Computed values

[transition-state theory on optB88-vdW//r²SCAN+rVV10] methylated amorphous SiO2 with 2.8 Si-CH3/nm² and 1.4 OH/nm² (model of SiOCH), bis(cyclopentadienyl)ruthenium adsorbed on a full inhibitor layer of bis(dimethylamino)dimethylsilane (bound by SiMe2(NMe2)2 + H* → SiC4H12N* + C2H7N; 0.7 per nm²), 1.45 nm² periodic slab model (remark: not checked against measurements; one patch of a glass that a learned potential made; the slab may have a lower form; with estimated vibrations): Arrhenius activation energy of molecular desorption at 250 °C = 0.70 eV, decadic logarithm of the molecular desorption rate constant in s⁻¹ at 150 °C = 7.9, decadic logarithm of the molecular desorption rate constant in s⁻¹ at 250 °C = 9.5, decadic logarithm of the molecular desorption rate constant in s⁻¹ at 350 °C = 10.6
[transition-state theory on r²SCAN+rVV10] Cu2O(100) with 5.6 bridging OH per nm² (a model of copper's native oxide), tetrakis(dimethylamido)zirconium adsorbed, 1.43 nm² cell (remark: not checked against measurements; includes a rearrangement of the surface): Arrhenius activation energy of molecular desorption at 250 °C = 1.69 eV, log10 of the prefactor of molecular desorption in s⁻¹ at 250 °C = 23.2, decadic logarithm of the molecular desorption rate constant in s⁻¹ at 150 °C = 3.1, decadic logarithm of the molecular desorption rate constant in s⁻¹ at 250 °C = 6.9, decadic logarithm of the molecular desorption rate constant in s⁻¹ at 350 °C = 9.5, decadic logarithm of the molecular desorption rate constant in s⁻¹ at 450 °C = 11.4